DFT results

With rev-vdW-DF2, we obtain for the reaction Ta(NH2)F3* → Ta(NH2)F2* + F* on N-terminated ε-TaN(10-11) a d(Ta–F) at the transition state for the bond being cleaved of 3.03 Å, a magnitude of the TS imaginary frequency with the slab atoms held fixed of 60 cm-1, a net Bader charge on the adsorbate in the activated complex of -0.63 e and a ZPE(TS) − ZPE(reactant state) of -0.03 eV.